Simulation summary

* trigonal N3Sc2Y (P-3m1), neutral V_Y, pure-element reservoirs, 24-atom supercell: GGA-PBEsol defect formation enthalpy ΔH_f 8.68 eV
* CuPt-ordered AsIn2P, neutral Li_i, pure-element reservoirs, 28-atom supercell: r²SCAN (remark: doubtful) defect formation enthalpy ΔH_f -0.29 eV
* hcp Cu, neutral V_Cu, pure-element reservoirs, 36-atom supercell: GGA-PBEsol (remark: doubtful) defect formation enthalpy ΔH_f 1.15 eV [measured: Cu (fcc, Fm-3m): vacancy formation energy 1.27 eV (monovacancy, quenching)]
* trigonal Cd5S6Zn (P3m1), neutral V_S (site 4 of 6), pure-element reservoirs, 48-atom supercell: LDA (remark: doubtful: it includes the strain energy of another functional's geometry) defect formation enthalpy ΔH_f 3.91 eV
* monoclinic Hf2N5Zr3 (C2/m), neutral V_Zr (site 1 of 2), pure-element reservoirs, 30-atom supercell: GGA-PBEsol defect formation enthalpy ΔH_f 2.87 eV
* monoclinic K2NbO6Sb (Pm), neutral H_i, pure-element reservoirs, 30-atom supercell: SevenNet-0 (machine-learned potential) defect formation enthalpy ΔH_f -0.14 eV
* trigonal Cd3S4Zn (P3m1), neutral V_Cd (site 1 of 3), pure-element reservoirs, 32-atom supercell: GGA-PBE (remark: doubtful) defect formation enthalpy ΔH_f 3.89 eV
* trigonal HfSe2Te2Zr (P3m1), neutral V_Se (next to 3 Zr), pure-element reservoirs, 24-atom supercell: r2SCAN+D3(BJ) defect formation enthalpy ΔH_f 4.06 eV
* Li2TaNbO6 (R3), neutral Ta-on-Li antisite (site 1 of 2), 40-atom cell, from the pure elements: BLYP (remark: doubtful: it includes the strain energy of another functional's geometry) defect formation enthalpy ΔH_f 3.42 eV
* monoclinic O4SrW (C2/c), neutral O_i, pure-element reservoirs, 24-atom supercell: r²SCAN defect formation enthalpy ΔH_f 1.37 eV
* trigonal AlAs3In3P (P3m1), neutral V_In (site 1 of 3), pure-element reservoirs, 32-atom supercell: PBE+D3 (remark: doubtful: it includes the strain energy of another functional's geometry) defect formation enthalpy ΔH_f 2.75 eV
* HfZrGe2O8 (C2), neutral Ge vacancy (site 2 of 2), 24-atom cell, from the pure elements: SevenNet-0 (machine-learned potential) defect formation enthalpy ΔH_f 10.89 eV
* monoclinic Cd2S5Zn3 (Cm), neutral S_Cd (site 1 of 2), pure-element reservoirs, 30-atom supercell: PW91 (remark: doubtful: it includes the strain energy of another functional's geometry) defect formation enthalpy ΔH_f 3.12 eV
* Sc2InAl2N5 (R-3m), neutral In vacancy, 40-atom cell, from the pure elements: PET-OMat-S (machine-learned potential) defect formation enthalpy ΔH_f 3.32 eV
* HfPdBi (I4mm), neutral Bi-on-Pd antisite, 27-atom cell, from the pure elements: PET-OMat-S (machine-learned potential) defect formation enthalpy ΔH_f 2.03 eV
* CoCuAl2 (P4/mmm), neutral Cu-on-Co antisite, 32-atom cell, from the pure elements: GGA-PBE defect formation enthalpy ΔH_f 0.88 eV